First-principles data

Formula & System & Theory & Remark & Result \\
\hline
w-aluminum nitride & Ir atom occupying an Al lattice site (IrAl), charge -2, spin 1, about C3v symmetry, nucleus: Al with 4 N at 1.83 to 1.93 Å, 3.09 Å from the atom with the most spin, mean of 6 alike & DD-PBE0 on HSE06 geometries & the isotropic part lacks core polarization & isotropic ²⁷Al hyperfine coupling a -2.57 MHz; axial ²⁷Al hyperfine coupling b (A∥ = a + 2b) 0.66 MHz \\
heavily tellurium-doped 4H-SiC (P6_3mc) with 1.56% carbon-site substitution (7.6×10²⁰ cm⁻³) & neutral dopants in a periodic cell, on a hexagonal site adjacent to 4 Si, pure-host r2SCAN lattice, site symmetry m, spin-orbit coupling excluded & HSE06 on r2SCAN geometries & not checked against measurements; another form is close in energy, and other methods may prefer it & shift on doping of the fourth-lowest level into which the conduction band edge splits 0.120 eV; spectral weight of the fourth-lowest level into which the conduction band edge splits 8 % \\